Hf<sub>2</sub>PSe<sub>2</sub> (space group #166), two-dimensional (2D) nanosheet, 2 layers
functional: r2SCAN+D3(BJ)
remark: doubtful
work function φ: 5.20 eV

CuFeCl3Br (space group P1), neutral Br vacancy, 24-atom cell, from the pure elements
functional: DFT (r2SCAN)
remark: doubtful: it includes the strain energy of another functional's geometry
formation energy: 2.00 eV

hexagonal perovskite Ta<sub>4</sub>Ba<sub>5</sub>O<sub>15</sub>, Cd dopant on a Ta site (3-fold site), 1 in 4
functional: hybrid DFT (HSE06)
ΔE<sub>sub</sub>: 12.31 eV

SnAu (space group Pm-3m), (110) surface, 12.3 Å film
functional: DFT (PBEsol)
surface energy: 0.50 J m-2